We ran DFT (PBEsol) on a 2D slab of PtSnTe$_4$ and found that its lattice constant a is 4.001 Å, its lattice constant b is 6.973 Å, its mean distance to the nearest neighbour is 2.723 Å, its height between the outermost atoms is 3.295 Å, its shortest distance from Pt to its first shell of neighbours is 2.684 Å and its longest distance from Pt to its first shell of neighbours is 2.688 Å.

When HfIn$_2$CdO$_4$ (P$\bar{3}$m1, no. 164) is calculated with PBE+D3(BJ), the volume is 17.7 Å³/atom.

We ran DFT (PBEsol) on cubic double perovskite strontium nickel molybdate ([001]–[110] shear strain: +1.5%) (remark: doubtful) and found that its net moment is 0.20 μB/atom.

When Cd2AsBr (P3m1) is calculated with MACE-MPA-0 (machine-learned potential), the energy of formation is -0.38 eV/atom.

We ran DFT (PBE) on thallium lead triiodide (TlPbI$_3$) (Pm$\bar{3}$m, no. 221) (remark: without LO-TO splitting) and found that its top optical phonon is 72 cm-1.

We ran DFT (PBEsol) on Ta$_2$S$_5$ (Pbam, no. 55) (remark: without LO-TO splitting) and found that its top optical phonon is 489 cm-1.

When ordered Mg$_{0.5}$Zn$_{0.5}$HfO$_3$ (R3, no. 146) ((0001) plane strained biaxially by -2.4%, remaining dimensions unchanged) is calculated with r2SCAN meta-GGA (remark: doubtful), the hole mass (harmonic mean over directions) is 2.521 m_e and the energy relative to the unstrained cell is 21.17 meV/atom.

We ran SevenNet-l3i5 (machine-learned potential) on SnZrPb$_2$O$_6$ (R3m, no. 160) and found that its lowest optical phonon at the zone centre (negative if imaginary) is -94.04 cm⁻¹.